First-principles data

1. TiSn3SSe7 in P3m1, at 3 GPa: r²SCAN+D3(BJ) volumetric strain -7.444 %
2. AlBNSb in P3m1, at 2 GPa: r²SCAN+rVV10 volumetric strain -2.498 %
3. dimanganese boride (Mn2B) in I4/mcm, at 2 GPa: r²SCAN volumetric strain -0.567 %
4. chromium titanium aluminum carbide (TiCr2AlC2) in P6_3/mmc, at 20 GPa: PBEsol volumetric strain -8.257 %
5. FeNi9Zn2 in P4/mmm, at 5 GPa: r²SCAN volumetric strain -2.400 %
6. Y2ScNi9 in R-3m, at 6 GPa: PBEsol volumetric strain -3.554 %
7. Sr5Bi2OTe in P4/mmm, at 4.5 GPa: r²SCAN volumetric strain -9.008 %
8. Fe4CoSn2 in R-3m, at 6 GPa: r²SCAN volumetric strain -3.960 %
9. r-boron nitride, at 1.5 GPa: r²SCAN+rVV10 volumetric strain -3.474 %
10. L10 VRh, at 12 GPa: r²SCAN volumetric strain -4.233 %
11. Sc4RhCu2In in R-3m, at 4 GPa: r²SCAN volumetric strain -3.682 %
12. C6F15P in R-3, at 1.5 GPa: HSE06+D3 volumetric strain -9.116 %
13. In7GaSb5As3 in P3m1, at 2 GPa: r²SCAN volumetric strain -3.788 %
14. YbFCl in P4/nmm, at 3 GPa: HSE06 volumetric strain -4.662 %
15. GeSn2Zn3O6 in P4mm, at 2 GPa: r²SCAN+rVV10 volumetric strain -5.115 %
16. Pd2AgCu2In in P-6m2, at 12 GPa: r²SCAN volumetric strain -6.959 %
17. CTe2 in P42/mnm, at 1.5 GPa: HSE06+D3 volumetric strain -19.87 %
18. 1T-niobium disulfide in P-3m1, at 2 GPa: r²SCAN+D3(BJ) volumetric strain -4.107 %
19. Ti2Rh in I4/mmm, at 2.5 GPa: r²SCAN volumetric strain -1.405 %
20. Pd3Pt2Ni3 in R3m, at 4 GPa: PBEsol volumetric strain -1.678 %
21. NbMoN2 in R-3m, at 6 GPa: r²SCAN volumetric strain -1.732 %
22. CdI2-type silicon disulfide, at 4 GPa: HSE06+D3 volumetric strain -9.768 %
23. Ag3Cu3Sn2 in R3m, at 6 GPa: r²SCAN volumetric strain -4.942 %
24. bismuth oxyfluoride (BiOF) in R-3m, at 6 GPa: HSE06 volumetric strain -6.170 %